Task: estimate the r2SCAN+rVV10 result for the removal of one surface atom as In(g) on InP(110) surface carrying 5.4 adsorbed fluorine atoms per nm², with no adsorbates beforehand (1.47 nm² cell) (remark: not checked against measurements; a rebuilt layer, which a real surface needn't reach; an upper bound).
Answer: removal energy (at the easiest site found, with any ligands taken from the surface) 5.56 eV

Q: What does r2SCAN+rVV10 give for the removal of one surface atom as TiCl(g) on initially bare TiN(100), after adsorbing 5.6 Cl per nm² (0.71 nm² cell) (remark: not checked against measurements; an upper bound)?
A: The removal energy (at the easiest site found, with any ligands taken from the surface) is 7.59 eV.

Task: estimate the HSE06//r2SCAN+rVV10 result for the removal of one surface atom as GeCl4(g) on initially bare Ge(100), with buckled dimers (p(2×2)), after adsorbing 4.7 Cl per nm² (1.28 nm² cell) (remark: not checked against measurements; an upper bound).
Answer: removal energy (at the easiest site found, with any ligands taken from the surface) 4.27 eV

Q: What does RPBE//r2SCAN+rVV10 give for the removal of one surface atom as SiCl2(g) on OH/H-terminated Si(100)-(2×1), one OH and one H per dimer with the OH all on one side of the row, with 1.7 OH per nm² replaced by Cl (1.18 nm² cell) (remark: not checked against measurements; an upper bound)?
A: The removal energy (at the easiest site found, with any ligands taken from the surface) is 4.87 eV.

Task: estimate the r2SCAN+rVV10 result for the removal of one surface atom as Mo(g) on Mo(110) + 14.3 F/nm² (adsorbed on the bare surface) (0.84 nm² cell) (remark: not checked against measurements; an upper bound).
Answer: removal energy (at the easiest site found, with any ligands taken from the surface) 6.65 eV

Q: What does RPBE//r2SCAN+rVV10 give for the removal of one surface atom as Ru(g) on RuAl(110) surface carrying 16.0 adsorbed nitrogen atoms per nm², with no adsorbates beforehand (1.00 nm² cell) (remark: not checked against measurements; a rebuilt layer, which a real surface needn't reach; an upper bound; r2SCAN+rVV10's magnetism here may be an artefact)?
A: The removal energy (at the easiest site found, with any ligands taken from the surface) is 6.19 eV.

Q: What does HSE06//r2SCAN+rVV10 give for the removal of one surface atom as NH3(g) on rearranged NH2/NH-terminated amorphous Si3N4 after adsorption of 6.9 HCl/nm² (1.16 nm² cell) (remark: not checked against measurements; a rebuilt layer, which a real surface needn't reach; an upper bound; one patch of a glass that a learned potential made)?
A: The removal energy (at the easiest site found, with any ligands taken from the surface) is 1.26 eV.

Q: What does rev-vdW-DF2//r2SCAN+rVV10 give for the removal of one surface atom as InBr3(g) on (111)-oriented bixbyite In2O3 with 6.8 oxygen atoms per nm² of its clean surface exchanged for bromine at 2 Br per O (1.78 nm² cell) (remark: not checked against measurements; a rebuilt layer, which a real surface needn't reach; an upper bound)?
A: The removal energy (at the easiest site found, with any ligands taken from the surface) is 0.93 eV.

Q: What does r2SCAN+rVV10 give for the removal of one surface atom as NiF2(g) on initially bare NiAl(110), after adsorbing 8.7 F per nm² (0.92 nm² cell) (remark: not checked against measurements; a rebuilt layer, which a real surface needn't reach; an upper bound)?
A: The removal energy (at the easiest site found, with any ligands taken from the surface) is 7.85 eV.

Q: What does rev-vdW-DF2//r2SCAN+rVV10 give for the removal of one surface atom as AlF3(g) on Al(100) + 3.1 F/nm² (adsorbed on the bare surface) (1.27 nm² cell) (remark: not checked against measurements; a rebuilt layer, which a real surface needn't reach; an upper bound)?
A: The removal energy (at the easiest site found, with any ligands taken from the surface) is 2.04 eV.

Task: estimate the r2SCAN+rVV10 result for the removal of one surface atom as Cu(g) on Cu(111) + 9.1 O/nm² (adsorbed on the bare surface) (0.66 nm² cell) (remark: not checked against measurements; a rebuilt layer, which a real surface needn't reach; an upper bound).
Answer: removal energy (at the easiest site found, with any ligands taken from the surface) 4.29 eV

Q: What does r2SCAN+rVV10 give for the removal of one surface atom as ZnF2(g) on reconstructed fluorinated wurtzite ZnO(10-10) surface bearing F, after replacement of 4.5 O atoms per nm² with 2 F each (1.34 nm² cell) (remark: not checked against measurements; a rebuilt layer, which a real surface needn't reach; an upper bound)?
A: The removal energy (at the easiest site found, with any ligands taken from the surface) is 3.81 eV.

Q: What does r2SCAN+rVV10 give for the removal of one surface atom as SO(g) on MoS2 monolayer with an O adatom density of 2.9 nm⁻² (1.40 nm² cell) (remark: not checked against measurements; an upper bound; this coverage is unstable against its neighbours, or a lower structure was missed)?
A: The removal energy (at the easiest site found, with any ligands taken from the surface) is 3.67 eV.

Q: What does rev-vdW-DF2//r2SCAN+rVV10 give for the removal of one surface atom as NH3(g) on GaN(0001) with 75% of the surface Ga atoms terminated by OH and 25% by H2O, after adsorption of 3.8 HF/nm² (1.05 nm² cell) (remark: not checked against measurements; a rebuilt layer, which a real surface needn't reach; an upper bound; the polar slab has an unscreened field; the starting surface has a lower form)?
A: The removal energy (at the easiest site found, with any ligands taken from the surface) is 1.47 eV.

Q: What does r2SCAN+rVV10 give for the removal of one surface atom as HfF4(g) on rearranged bare monoclinic HfO2(001) after adsorption of 5.7 HF/nm² (1.05 nm² cell) (remark: not checked against measurements; a rebuilt layer, which a real surface needn't reach; an upper bound)?
A: The removal energy (at the easiest site found, with any ligands taken from the surface) is 5.86 eV.

Q: What does rev-vdW-DF2//r2SCAN+rVV10 give for the removal of one surface atom as NH3(g) on AlN(10-10), with one NH2 on each top Al and one H on each top N, after adsorbing 4.3 HCl per nm² (0.93 nm² cell) (remark: not checked against measurements; an upper bound)?
A: The removal energy (at the easiest site found, with any ligands taken from the surface) is 0.83 eV.

Task: estimate the r2SCAN+rVV10 result for the removal of one surface atom as Ru(g) on initially bare Ru(0001), after adsorbing 15.9 N per nm² (0.76 nm² cell) (remark: not checked against measurements; a rebuilt layer, which a real surface needn't reach; an upper bound).
Answer: removal energy (at the easiest site found, with any ligands taken from the surface) 7.85 eV

Q: What does HSE06//r2SCAN+rVV10 give for the removal of one surface atom as AlCl3(g) on OH-terminated a-Al2O3 (rearranged) after substitution of Cl for 3.6 OH per nm² (1.11 nm² cell) (remark: not checked against measurements; a rebuilt layer, which a real surface needn't reach; an upper bound; one patch of a glass that a learned potential made)?
A: The removal energy (at the easiest site found, with any ligands taken from the surface) is 4.61 eV.

Q: What does rev-vdW-DF2//r2SCAN+rVV10 give for the removal of one surface atom as IrI3(g) on Ir(111) + 5.2 I/nm² (adsorbed on the bare surface) (0.76 nm² cell) (remark: not checked against measurements; an upper bound)?
A: The removal energy (at the easiest site found, with any ligands taken from the surface) is 8.90 eV.

Task: estimate the rev-vdW-DF2//r2SCAN+rVV10 result for the removal of one surface atom as H2O(g) on (101)-oriented anatase-phase TiO2 with HCl adsorbed on its previously bare surface at an areal density of 7.8 nm⁻² (1.16 nm² cell) (remark: not checked against measurements; an upper bound).
Answer: removal energy (at the easiest site found, with any ligands taken from the surface) 0.56 eV

Task: estimate the HSE06//r2SCAN+rVV10 result for the removal of one surface atom as SiH2(g) on 4H-SiC(0001), with one H on each top Si atom, after adsorbing 6.1 H per nm² (0.98 nm² cell) (remark: not checked against measurements; a rebuilt layer, which a real surface needn't reach; an upper bound; on the hexagonally stacked one of this polytype's two terraces).
Answer: removal energy (at the easiest site found, with any ligands taken from the surface) 3.92 eV

Q: What does r2SCAN+rVV10 give for the removal of one surface atom as SiCl(g) on O-modified Cl:Si0.5Ge0.5(100)-(2×1) (0.8 O adsorbed per nm², initially one Cl per dimer atom) (1.23 nm² cell) (remark: not checked against measurements; a rebuilt layer, which a real surface needn't reach; an upper bound; one random arrangement of the alloy)?
A: The removal energy (at the easiest site found, with any ligands taken from the surface) is 5.63 eV.

Task: estimate the rev-vdW-DF2//r2SCAN+rVV10 result for the removal of one surface atom as WF4(g) on initially bare W(110), after adsorbing 4.7 F per nm² (0.85 nm² cell) (remark: not checked against measurements; an upper bound).
Answer: removal energy (at the easiest site found, with any ligands taken from the surface) 6.95 eV

Task: estimate the HSE06//r2SCAN+rVV10 result for the removal of one surface atom as H2O(g) on HF-modified hydroxylated α-cristobalite SiO2(101), starting from 4.9 single silanols per nm² and adsorbing 1.2 HF per nm² (1.63 nm² cell) (remark: not checked against measurements; an upper bound).
Answer: removal energy (at the easiest site found, with any ligands taken from the surface) 0.58 eV